First-principles data

- zinc gallium aluminum selenide (Zn₃GaAlSe₆) in R3, #146, Al antisite on the Ga site: r2SCAN with HSE06 band edges trap level Et − Ev (+1/0) 0.11 eV, trap depth Ec − Et (+1/0) 2.48 eV
- zinc telluride (ZnTe) in P6₃mc, #186, Co atom occupying a Zn lattice site, 2b site (1/3, 2/3, 0.12): r2SCAN+rVV10 with HSE06 band edges (remark: further charges may be stable) FWHM at 300 K of the luminescence from hole capture by a centre of charge -1 0.22 eV
- niobium silicide (Nb₅Si₃) in P6₃/mcm, #193, (10-10) surface plane, outermost layer Si, subsurface Nb: r²SCAN isotropic surface stress f (tensile positive) 5.2 N/m
- copper zinc gallium sulfide (CuZn₂GaS₄) in I-42m, #121, Ga monovacancy, at the allowed chemical potentials that minimize its formation energy: r2SCAN with HSE06 band edges E_form at the VBM (q = +3) 2.75 eV, E_form at the VBM (q = +2) 2.35 eV, E_form at the VBM (q = -2) 4.29 eV, E_form at the VBM (q = -3) 6.16 eV
- K2SrCu(NO2)6 in Fmmm, (001) surface, ending in N over 2 O and, on the other side, ending in 2 O over SrCuN4O4: r²SCAN surface energy averaged over both terminations 0.25 J/m^2, average tensile surface stress (τ11 + τ22)/2 0.4 N/m
- vanadium iron phosphide (VFeP) in Pnma, #62, (2 1 0) surface plane, outermost layer P, subsurface V: r²SCAN workfunction 4.60 eV
- monoclinic LaNbO₄, H in an interstitial position: r2SCAN with HSE06 band edges ZPL position for hole capture by a center of charge -1 3.59 eV, reorganization energy for hole capture by the q = -1 defect 2.50 eV, peak emission energy Eem for hole capture at charge -1 (if radiative) 1.09 eV, FWHM at 300 K of the luminescence from hole capture by a centre of charge -1 0.91 eV
- AsCaNaO₄(1 0 0) surface in Pnma, #62, outermost layer Ca, subsurface 2 O: r²SCAN specific surface energy 1.08 J/m^2
- SrGa2O4 in P21/c, Si on Ga's site, site 4e at 0.22 0.56 0.37, in the growth that favours it most: r2SCAN with HSE06 band edges (remark: further charges may be stable) defect formation energy E^f for a mid-gap Fermi level -0.75 eV
- aluminum selenide (Al₂Se₃) in Cc, #9, Be atom occupying an Al lattice site, Wyckoff site 4a, x = 0.16, y = 0.4, z = 0.49: r2SCAN with HSE06 band edges (remark: further charges may be stable) trap level Et − Ev (0/-1) 0.78 eV, trap depth Ec − Et (0/-1) 2.12 eV
- Ag2InBS4 in I-4, Co on In's site: r2SCAN with HSE06 band edges unpaired-spin count for q = 0 4, unpaired-spin count for q = -1 3
- As₄CdIn₄Se in R3m, #160, H in an interstitial position, at the allowed chemical potentials that minimize its formation energy: r2SCAN+rVV10 with HSE06 band edges defect formation energy E^f for a mid-gap Fermi level 1.24 eV